DFT results

Formula; Space group; Method; Result
NiRh6Pt; C2/m; r2SCAN; "platinum electric field gradient (Vzz) -2.18 ×10²¹ V/m²; EFG asymmetry parameter η at the Pt site 0.68"
PtAuF6; P-1; r2SCAN; "gold electric field gradient (Vzz) -30.4 ×10²¹ V/m²; EFG asymmetry parameter η at the Au site 0.25; Au quadrupolar coupling magnitude 402 MHz; highest Au NQR frequency 203 MHz"
ordered Rb₀.₅K₁.₅AuSb; #6; r2SCAN+rVV10; "gold electric field gradient (Vzz) -48.3 ×10²¹ V/m²; EFG asymmetry parameter η at the Au site 0.03"
TiNb2Au; P4mm; r2SCAN; "gold electric field gradient (Vzz) -21.8 ×10²¹ V/m²; EFG asymmetry parameter η at the Au site 0.00"
Ca₂Pt₂Si; #43; r2SCAN; "platinum electric field gradient (Vzz) 34.8 ×10²¹ V/m²; EFG asymmetry parameter η at the Pt site 0.66"
CoPt₂; #71; r2SCAN; "platinum electric field gradient (Vzz) 3.49 ×10²¹ V/m²; EFG asymmetry parameter η at the Pt site 0.52"
SrCoIrO₆; #149; r2SCAN+U; "iridium electric field gradient (Vzz) 16.1 ×10²¹ V/m²; EFG asymmetry parameter η at the Ir site 0.67; Ir quadrupolar coupling magnitude 317 MHz; highest Ir NQR frequency 170 MHz"
Hf6Os7Al16; Fm-3m; r2SCAN; "hafnium electric field gradient (Vzz) 24.0 ×10²¹ V/m²; Hf quadrupolar coupling magnitude 1956 MHz; highest Hf NQR frequency 419 MHz"
Sc₂Co₃Pt; #194; r2SCAN; "platinum electric field gradient (Vzz) -28.0 ×10²¹ V/m²; EFG asymmetry parameter η at the Pt site 0.00"
Ag₅AuF₈; #82; r2SCAN; "gold electric field gradient (Vzz) -21.8 ×10²¹ V/m²; EFG asymmetry parameter η at the Au site 0.00; Au quadrupolar coupling magnitude 288 MHz; highest Au NQR frequency 144 MHz"
Cm₆IrCl₁₁; #12; r2SCAN+rVV10; "iridium electric field gradient (Vzz) 107 ×10²¹ V/m²; EFG asymmetry parameter η at the Ir site 0.08; Ir quadrupolar coupling magnitude 2102 MHz; highest Ir NQR frequency 1052 MHz"
Nb3IrPt2; P4/mmm; r2SCAN; "iridium electric field gradient (Vzz) 1.78 ×10²¹ V/m²; EFG asymmetry parameter η at the Ir site 0.00; Ir quadrupolar coupling magnitude 35.2 MHz; highest Ir NQR frequency 17.6 MHz; platinum electric field gradient (Vzz) -11.0 ×10²¹ V/m²; EFG asymmetry parameter η at the Pt site 0.00"
Ti₂MoPt; #123; r2SCAN; "platinum electric field gradient (Vzz) 30.6 ×10²¹ V/m²; EFG asymmetry parameter η at the Pt site 0.00"
Hf2Fe2Ir2GaAl; P-4m2; r2SCAN; "iridium electric field gradient (Vzz) -1.74 ×10²¹ V/m²; EFG asymmetry parameter η at the Ir site 0.89; Ir quadrupolar coupling magnitude 34.3 MHz; highest Ir NQR frequency 19.2 MHz"
La₂AuSn₈; #123; r2SCAN; "gold electric field gradient (Vzz) 3.20 ×10²¹ V/m²; EFG asymmetry parameter η at the Au site 0.00"
LaMgAu₂Zn; #119; r2SCAN; "gold electric field gradient (Vzz) -16.6 ×10²¹ V/m²; EFG asymmetry parameter η at the Au site 0.48; Au quadrupolar coupling magnitude 220 MHz; highest Au NQR frequency 114 MHz"